Compound & Space group & Case & Method & Remark & ΔE$_{f}$ [eV/atom] & experiment \\
\hline
trigonal Pb3SSeTe & P3m1 & - & r²SCAN+rVV10 & - & -0.62 & - \\
TiSiO$_{4}$ (titanium orthosilicate) & #216 & - & PBE & - & -2.84 & - \\
W4Mo3N7 & P-6m2 & P-6m2 order with 14% unlike pairs & PBE & doubtful: it includes the strain energy of another functional's geometry & -0.20 & - \\
AlIn$_{2}$N$_{3}$ & #36 & - & PET-OMAD-S+D3(BJ) (machine-learned potential) & - & -0.56 & - \\
ordered Si$_{0.5}$Ge$_{0.5}$ & #119 & - & MS2 & doubtful: it includes the strain energy of another functional's geometry & 0.39 & - \\
AlNiLa$_{2}$O$_{6}$ & #12 & - & r²SCAN & doubtful: it includes the strain energy of another functional's geometry & -3.06 & - \\
WTa$_{3}$C$_{4}$ & #15 & - & PW91 & doubtful: it includes the strain energy of another functional's geometry & -0.46 & - \\
Sn$_{3}$Sb$_{5}$ & #99 & - & r²SCAN+SOC & doubtful: it includes the strain energy of another functional's geometry & 0.03 & - \\
Sn$_{3}$CuO$_{4}$ & #25 & - & PBE+D3(BJ) & - & -1.07 & - \\
PdCoGe$_{2}$ & #4 & - & revPBE & doubtful: it includes the strain energy of another functional's geometry & -0.16 & - \\
MoCo$_{6}$Sr$_{4}$O$_{16}$ & #42 & - & PBE+U & - & -2.06 & - \\
RuCoNi2B4 & Pm & - & SevenNet-l3i5 (machine-learned potential) & - & -0.26 & - \\
NbSiCSn & #25 & - & vdW-DF-cx & - & 0.52 & - \\
TaNbC & Pm & - & PBE & - & -0.61 & - \\
TiSn2Se6 & P-3m1 & - & optB88-vdW & - & -0.56 & - \\
Cu$_{2}$PbBaO$_{4}$ & #38 & - & revTPSS & doubtful: it includes the strain energy of another functional's geometry & -1.16 & - \\
Bi$_{2}$MnTe$_{4}$ & #166 & - & rev-vdW-DF2 & - & -0.15 & - \\
InAuTeSe & #160 & - & PBEsol & - & -0.18 & - \\
Ba3Nb2VO9 & P-3m1 & - & PBE+U & - & -3.20 & - \\
TiBeN$_{2}$ & #187 & - & LDA & doubtful: it includes the strain energy of another functional's geometry & -0.66 & - \\
ordered Ta$_{0.5}$Nb$_{0.5}$Te$_{4}$ & #89 & - & LDA & doubtful: it includes the strain energy of another functional's geometry & -0.30 & - \\
Ti2NbS2Se4 & P3m1 & - & PBE & doubtful: it includes the strain energy of another functional's geometry & -1.10 & - \\
ordered In$_{0.5}$Ga$_{0.5}$AlO$_{3}$ & #146 & - & PBE & doubtful: it includes the strain energy of another functional's geometry & -2.26 & - \\
W$_{2}$MoNbS$_{4}$Se$_{4}$ & #187 & - & LDA & - & -0.88 & - \\
Ni$_{2}$CoSi$_{6}$ & #71 & - & PBE & doubtful: it includes the strain energy of another functional's geometry & -0.42 & - \\
Bi$_{2}$Ca$_{4}$PN & #38 & - & PET-MAD-S 1.6 (machine-learned potential) & - & -0.90 & - \\
Li$_{2}$SeO & #187 & - & SevenNet-0 (machine-learned potential) & doubtful: it relaxed to a cell whose proportions differ from the given one's by over 8% & -1.01 & - \\
ordered Cd$_{0.4}$Mg$_{0.6}$Se$_{0.4}$Te$_{0.6}$ & #8 & - & PBE & - & -0.81 & - \\
GeHf$_{3}$O$_{8}$ & #63 & - & PW91 & doubtful: it includes the strain energy of another functional's geometry & -3.02 & - \\
BaSrPb2O6 & Pmma & Pmma order with 67% unlike pairs & MACE-MPA-0 (machine-learned potential) & - & -1.86 & - \\
MgGaScO4 & Imma & - & PBEsol & - & -2.78 & - \\
6H-SiC & P63mc & started as P63mc & PBE & - & -0.27 & formation enthalpy = -65.2 kJ/mol (6H, 298 K) \\